Compound & Space group & Functional & Remark & net magnetic moment μ [μB/atom] \\
\hline
monoclinic Ag30Cu4Te3I32 & P2 & r2SCAN+rVV10 & the magnetic order is undecided & 0.00 \\
hexagonal Ta3WN4 & P-6m2 & PBEsol & - & 0.00 \\